formula; symmetry; system; theory; remark; result
gas-phase reaction PdCp(allyl) + NH3 → PdCp(NH2) + propene; -; -; ωB97M(2)//PBE0-D3(BJ); "not checked against measurements; a ground state's spin is unsure"; ΔrH(298 K) 165.5 kJ mol⁻¹
amorphous InGaZnO4 with 6.9 OH/nm²; -; "reaction O-SiH2I* + H2O → O-SiH2(OH)* + HI (co-reactant's ligand exchange; following O-H* + SiH2I2 → O-SiH2I* + HI; the grafted Si is bonded to one O of the surface), 1.16 nm² cell"; ωB97M-V//r2SCAN+rVV10; "r2SCAN+rVV10 missed its lab check on barriers; a higher saddle may lie on the way; a lower path may exist; one patch of a glass that a learned potential made"; "transition-state energy relative to an intermediate 0.97 eV; energy of the transition state above the separated reactants 0.01 eV; reverse barrier from an intermediate 1.40 eV; Ea,overall incl. desorption (largest energy increase from any state to a later one) 1.40 eV"
Nb-on-W substitutional defect in unsupported monolayer 2H-WSe2 subjected to 2% equibiaxial compression; -; -; rev-vdW-DF2; "depends on the cell's size; a carrier spreads over the cell; not checked against measurements"; neutral formation energy with elemental references body-centred cubic niobium and tungsten -0.69 eV
Mo(110) with one threefold-site O atom per two top-layer Mo atoms (2×1 periodicity); -; "surface Mo atom (bonded to 2 O and 10 Mo, and to C of the adsorbate; 1.1 Å below the adsorbate-free surface's top heavy atom) beside reacted GaMe3 (split into C2H6Ga (on O) and CH3 (on Mo)), coverage 0.89 per nm²"; r2SCAN on r2SCAN+rVV10 geometries; other products may be lower; "net Bader charge of the molybdenum atom in the ground state 0.70 e; Bader charge of Mo with the core hole (hole charge included) 0.24 e"
gas-phase reaction Al(CH3CH(CH2)CH3)2(N(CH3)2) → Al(CH3CH(CH2)CH3)(N(CH3)2) + CH3CH(CH2)CH3; -; -; optB88-vdW//PBE0-D3(BJ); not checked against measurements; heat of reaction, ΔH, at 298 K 310.2 kJ mol⁻¹
F-covered Ir(111) (3.9 F atoms per nm² on the terrace); -; etch step *IrF + *F → IrF2(g) (the Ir is an adatom, and takes F from the terrace), 1.02 nm² cell; rev-vdW-DF2//r2SCAN+rVV10; not checked against measurements; reaction energy, final state the adsorbed product in its most stable form found 0.45 eV
the gas-phase dissociative electron attachment e⁻ + MeSO3H → CH2SO2OH⁻ + H; -; parent molecule: methanesulfonic acid; r2SCAN-D4//ωB97X-D3(BJ); not checked against measurements; 0 K thermochemical limit for the reaction 2.05 eV
reaction Ru(chd)(CO)2* → Ru(CO)2* + chd* on Ru(10-11); -; chd: 1,3-cyclohexadiene; optB88-vdW//rev-vdW-DF2; "the same calculation in rev-vdW-DF2 missed its lab check; only an estimate, as no saddle converged"; forward activation barrier from the adsorbed reactant 0.67 eV
Br-covered Si(001)-2×1; -; "reaction H2(g) + Br* → H* + HBr(g) (exchange with a surface group; the two bonds swap partners) at a surface Si atom, 2.36 nm² cell"; transition-state theory on ωB97M-V//r2SCAN+rVV10 with a CCSD(T) cluster correction; not checked against measurements; "log10 of the reaction rate per free site in s⁻¹ from the gas at 1 Torr and 400 °C -12.2; log10 of the reaction rate per free site in s⁻¹ from the gas at 1 Torr and 600 °C -8.5; log10 of the reaction rate per free site in s⁻¹ from the gas at 1 Torr and 800 °C -6.1; log10 of the reaction rate per free site in s⁻¹ from the gas at 1 Torr and 1000 °C -4.5"
CaF2; Fm-3m, cubic; (110) cleavage, fluorite-type structure, with a stepped cut in a cell of 3.84 × 10.87 Å; HSE06 on r2SCAN geometries; not checked against measurements; relaxed W_sep (two-surface total, lowest-energy r2SCAN geometry found) 1.112 J/m^2
amorphous phase of ZrO2; -; reaction Zr-O + H2 → Zr-H + H-O of one molecule with one Zr-O bond, at the bond with the lowest transition state found; PBE0-D3(BJ) on r2SCAN+rVV10 geometries; "barely checked against measurements; a learned potential made the glass; probably about 0.2 eV too low, to judge by coupled cluster on molecules; the search is unsure in glasses with a metal; the attacked bond doesn't fully break; a higher saddle may lie on the way"; barrier to reaction from the molecule's energetically most favourable state beside the bond 0.41 eV
BuPO3H2 adsorbed on amorphous Al2O3 with 7.2 OH per nm²; -; coverage 0.45 per nm², intact; ωB97M-V//r2SCAN+rVV10; "not checked against measurements; one small patch, and a learned potential made the glass; the surface is metastable, as it has a lower form"; adsorption energy (negative if bound) -2.55 eV
W_4/ML-WS2 (ML = monolayer); -; lowest form found, unreacted with the surface; rev-vdW-DF2; "the same calculation in r2SCAN+rVV10 missed its lab check; rests on an intact structure that is metastable against reacting with the surface"; "energy released per atom when isolated adatoms aggregate into the cluster (positive if exothermic) 3.47 eV; dissociation energy for loss of one atom as an isolated adatom 5.53 eV; excess energy per atom relative to the bulk metal 3.63 eV; Eb = (E_slab + n E_atom − E_cluster/slab)/n 5.10 eV"
hydroxylated monoclinic HfO2(-111) surface (2.3 terminal OH/nm², 2.3 bridging OH/nm²); -; "I atom (in HfI2; bonded to Hf, and to Hf of the surface; accepting an H bond from O) of the adsorbed product of the step O-H* + O-HfI3* → (O)2HfI2* + HI (earlier: HfI4 binds at O-H and loses I as HI), coverage 0.76 per nm²"; r2SCAN+rVV10; the product may have lower forms; "bond distance R(I–Hf) 2.93 Å; I–Hf bond length to the surface 3.21 Å; H···acceptor distance of the hydrogen bond accepted from O 2.63 Å; height h above the top non-H atom of the adsorbate-free slab 1.4 Å"
Cu(111) with adsorbed CCl4 and no other surface species or termination layer; -; coverage 1.14 per nm², intact; vdW-DF2; "the same calculation in r2SCAN+rVV10 missed its lab check; at best metastable, as a reacted form is lower in r2SCAN+rVV10"; adsorption energy (negative if bound) -0.36 eV
vapor-phase elimination of atomic Cl from Se(SiH3)Cl to give Se(SiH3); -; -; B2GP-PLYP-D3(BJ)//ωB97X-D3(BJ); not checked against measurements; 0 K bond dissociation energy 2.47 eV
Mg_Al + V_N complex at the (10-10)-plane 180° domain wall in wurtzite AlN; -; the zigzag inversion boundary IDB*, charge +2, defect at (0.333, 0.667, 0) and (0.333, 0.667, -0.5) of the non-polar parent's cell, one defect per 93 Å² of wall, wall moving held flat; PBEsol on r2SCAN+rVV10 geometries; "not checked against measurements; uncorrected for its images' field, which can attract the wall"; "domain-wall step barrier through the defect, easier direction 1.890 eV; ΔE‡ of the domain-wall step through the defect, harder direction 3.003 eV; overall activation energy for the domain wall to cross the defect, easier direction 3.527 eV; largest overall uphill energy for the domain wall to get past the defect, harder of the two directions 3.555 eV"
the aqueous equilibrium [Hf(O2)(OH)4(H2O)]²⁻ + H2O2 ⇌ [Hf(HO2)(O2)(OH)3(H2O)]²⁻ + H2O; -; ligand, in any protonation state: peroxide; r2SCAN-D4/SMD//B3LYP-D4 with no outer waters; not checked against measurements, and ωB97M-V/SMD's mean absolute error on binding constants is 8.1 log units; log Keq at 25 °C 3.7
amorphous Al2O3 on amorphous InGa3Zn2O8; -; "Ga atom (bonded to 4 O at 1.83 to 1.90 Å; 5.6 Å into the amorphous InGa3Zn2O8 from the interface) in a stack"; HSE06; one small model of the interface; ground-state IAO charge of Ga 1.10 e
Ta; Im-3m, cubic; [1-11]-oriented step edge on the (110) face, unreconstructed, one layer high; PBEsol; the same calculation in r2SCAN+rVV10 missed its lab check; "step energy anisotropy β(this step)/β(step ∥ [001]) 1.25; isolated-step energy per unit length (extrapolated from terrace widths of 6.7 to 14.7 Å) 178.5 meV/Å"
rutile TiO2 supercell (8 formula units) with 2 La and 1 W substituting for Ti atoms; -; lowest arrangement found, stress-free, space group P1; PBEsol; "not checked against measurements; the rutile cell is partly reconstructed"; "ω_min of the optical phonons at Γ (24-atom cell, nonanalytic term excluded) 72 1/cm; highest optic-mode wavenumber at the Brillouin-zone centre (cell of 24 atoms, LO–TO splitting omitted) 875 1/cm"
gaseous Co(NO); -; name: nitrosylcobalt; CCSD(T)//ωB97X-D3(BJ); "not checked against measurements; a ground state's spin is unsure; lacks the spin-orbit correction"; "adiabatic ionization potential 6.97 eV; adiabatic electron affinity (EA_a) 1.39 eV"
the gas-phase reaction RhCl(PF3)2 → RhCl(PF3) + PF3; -; -; r2SCAN+rVV10//PBE0-D3(BJ); "not checked against measurements; spin-orbit coupling is treated only roughly; a ground state's spin is unsure"; heat of reaction, ΔH, at 298 K 229.9 kJ mol⁻¹
beta-Si3N4; P63/m, hexagonal; Au_Si center, net spin 1 μB at charge 0 and 0 μB at charge -1; HSE06 + one-dimensional multiphonon theory; "the spin is unsure; from an extrapolated curve; near or past the s-wave limit, so it only shows fast capture; depends on where the coupling is taken; such values missed their lab check badly, and real capture can be far faster"; "direct multiphonon hole capture cross-section at 300 K, charge state -1 1.2e-14 cm²; direct multiphonon hole capture cross-section at 150 K, charge state -1 1.6e-14 cm²; direct multiphonon hole capture cross-section at 450 K, charge state -1 1.3e-14 cm²; nonradiative hole capture coefficient at 300 K, direct multiphonon emission, for a centre initially in charge state -1 1.4e-07 cm³/s; apparent activation energy Eσ for hole capture at charge -1, from the cross-section near 300 K 0.00 eV"
Si2N2O; Cmc21, orthorhombic; V_N–C_N pair, charge +3, spin 1/2, about C1 symmetry, nucleus: N with 3 Si at 1.64 to 1.76 Å, 2.88 Å from the atom with the most spin; HSE06; -; Np↑ − Np↓ in the atom's PAW sphere 0.022 electrons
unsupported (110) nanosheet comprising 6 cationic layers of t-Hf0.5Zr0.5O2 (P42/nmc); -; indexed on a 3.6 × 3.6 × 5.2 Å cell, Hf and Zr in alternate planes, with 2 × (O replaced by 2 F) on each face per 26 Å² cell; PBEsol on r2SCAN+rVV10 geometries; not checked against measurements; polymorph energy of the bulk from which the slab was cut, measured from the monoclinic (P21/c) bulk 106.6 meV per cation
the gas-phase dissociative electron attachment e⁻ + TaF3(NH2) → TaF3⁻ + NH2; -; -; PBE0-D3(BJ)//ωB97X-D3(BJ); not checked against measurements; 0 K thermochemical limit for the reaction 3.05 eV
amorphous In-Ga-Zn oxide (In:Ga:Zn = 2:1:3); -; "In atom (bonded to 5 O; 3.55 Å from the defect) at an O vacancy (charge 0; the missing O was bonded to 1 In, 1 Ga and 2 Zn; nearest metals Zn at 1.7 Å, In at 1.7 Å, Ga at 2.0 Å, Zn at 2.4 Å and Zn at 3.5 Å)"; LAK on r2SCAN geometries; "such values missed their lab check, which had only other elements; a learned potential made the glass; it may ionize in a larger cell; includes a lasting rearrangement of the glass; the sign means little, as η is near 1"; ¹¹⁵In quadrupolar coupling constant C_Q 182 MHz
cleavage of hydrogen from surface-bound CH3N(CH2)CHCH(CH3)O, with CH3CH(O)CHN(CH2)CH2 and H both staying adsorbed, on NiSi2(111) terminated by silicon; -; -; rev-vdW-DF2; the barrier may be too low, as DFT didn't follow the whole path; "breaking C-H bond distance at the TS 1.86 Å; TS imaginary mode frequency with a frozen slab (absolute value) 392 1/cm; net QTAIM charge on the adsorbate in the transition state -2.02 e; ZPVE correction to the forward barrier height -0.14 eV"
H interstitial in amorphous In-Ga-Zn-O (In:Ga:Zn = 1:2:1); -; 171-atom sample no. 7; r2SCAN; "a learned potential made the glass; not checked against measurements; the RPA puts such levels lower in energy"; "charge transition level ε(+1/-1) below the CBM using the lowest-energy site of each charge state (-1 state restricted to the hydride) -0.73 eV; EC − ε(+1/-1) with each charge state at its lowest-energy site -0.73 eV"
aqueous conversion of [TiO(CHO2)(OH)(H2O)3] (distorted octahedral, singlet, ligand bound by 1 carboxyl O) to [TiO(CHO2)(OH)(H2O)2] (square pyramidal, singlet, ligand bound by 1 carboxyl O); -; "balanced by liquid water; ligand, in any protonation state: formate"; ωB97M-V/SMD//B3LYP-D4 with no outer waters; not checked against measurements; ΔG⦵ at 25 °C 0.3 kJ mol⁻¹
Ru2Al3; I4/mmm, tetragonal; off-center C on the Al site, the 2a Al site; LAK + defect scattering theory; not checked against measurements; isotropic average of the dilute-limit defect resistivity per at.% 35.9 μΩ cm per at.%